Nb2CuC (space group R-3m) by HSE -> θD^el 479.2 K
Hf2AgCu (space group P4mm) by GGA-PBEsol -> θD^el 278.9 K
Cu2CoSiSe4 (space group Fmm2) by SevenNet-0 (machine-learned potential) -> θD^el 226.4 K
HfMo3 (space group P4/mmm) by HSE -> θD^el 308.8 K
Ga2AlAsSe3 (space group Cm) by GGA-PBEsol -> θD^el 264.6 K
Co2Sn3Pb (space group Fmm2) by PET-OMat-S (machine-learned potential) -> θD^el 264.3 K
Ta2NbNi (space group P4/mmm) by GGA-PBEsol -> θD^el 268.3 K
Pt2PdGa (space group Fmmm) by GGA-PBEsol -> θD^el 270.2 K
Ca2Rh3Co2B4 (space group Fmmm) by GGA-PBEsol -> θD^el 545.5 K
ScY2AlN4 (space group P2/m) by GGA-PBEsol -> θD^el 680.8 K
Na2SrSbF (space group P4/mmm) by DFT-LDA -> θD^el 320.2 K
NiAs2 (space group C2/c) by r²SCAN -> θD^el 364.8 K
Mg2SeTe (space group R-3m) by GGA-PBEsol -> θD^el 330.4 K
CsRb3Se2 (space group P-4m2) by GGA-PBEsol -> θD^el 127.7 K
In3Al3As4Sb2 (space group Cm) by PET-OMat-S (machine-learned potential) -> θD^el 257.1 K
InB6P7 (space group Imm2) by MACE-MPA-0 (machine-learned potential) -> θD^el 568.2 K
MgCaO2 (space group Pmmn) by r²SCAN -> θD^el 754.7 K
MgCdSeTe (space group R3m) by GGA-PBEsol -> θD^el 184.7 K
Hf3MoC4 (space group Pmmm) by GGA-PBEsol -> θD^el 589.1 K
TiCu2Sb (space group P4/mmm) by HSE -> θD^el 370.9 K
InAlSe2 (space group I4/mcm) by DFT-LDA -> θD^el 260.0 K
CsBaSb (space group P4/nmm) by GGA-PBEsol -> θD^el 97.63 K
Sr2AuAg (space group P4/mmm) by HSE -> θD^el 163.9 K
Sn2SiGe3 (space group Cm) by PET-OMAD-S (machine-learned potential) -> θD^el 264.5 K
Ni2AgSn (space group Cmcm) by GGA-PBEsol -> θD^el 269.7 K
MgBeZnSe3 (space group P3m1) by GGA-PBEsol -> θD^el 283.4 K
HfTiWSn (space group P4mm) by GGA-PBEsol -> θD^el 284.5 K
LiPbCl3 (space group Pm) by GGA-PBEsol -> θD^el 135.1 K, hole conductivity effective mass (directional harmonic mean) 2.798 m_e
PtCd5 (space group Cmmm) by GGA-PBEsol -> θD^el 187.5 K
AuBiOSe (space group Cmme) by GGA-PBEsol -> θD^el 206.3 K
Ca3SeO6 (space group R-3) by GGA-PBEsol -> θD^el 546.1 K
Sc3SeS (space group P2/m) by GGA-PBEsol -> θD^el 403.5 K